First-principles data

crystal; theory; remark; ΔHr at 298 K [eV]
reaction MoO2I2(g) + Si2H6(g) → Mo(s) + 2 SiO(g) + 3 H2(g) + 2 I(g); CCSD(T) with measured sublimation enthalpies; -; 4.07
reaction Rh(C2H4)2Cp(g) + 5 (CH3)2NNH2(g) → Rh(s) + 5 CH3NCH2(g) + 2 C2H4(g) + 5 HCN(g) + 15/2 H2(g); ωB97M(2) with measured sublimation enthalpies; the same calculation in ωB97M-V missed its lab check; 6.29
the reaction Ru(CH2CHCHCH2)(CO)3(g) + 4/3 HCHO(g) → Ru(s) + 2 C2H2(g) + 13/3 CO(g) + 7/3 H2(g); CCSD(T) with measured sublimation enthalpies; -; 5.37